First-principles data

## non-crystalline InGaZnO4 formed by cooling at 270 kelvin per picosecond, H atom (of a hydroxyl; nearest O at 0.975 and 2.09 Å; its O has Zn at 2.04 Å (which has 6 O), Zn at 2.06 Å (4 O), In at 2.24 Å (6 O)) at interstitial H (charge +1; as a hydroxyl; nearest metals Zn at 2.4 Å, Zn at 2.5 Å, Ga at 2.6 Å, In at 2.8 Å and Zn at 2.8 Å)
r2SCAN results
remark: such values missed their lab check, which had only other elements; a learned potential made the glass; includes a lasting rearrangement of the glass
²H quadrupole coupling constant C_Q: 0.267 MHz
asymmetry parameter of the nuclear quadrupole interaction: 0.03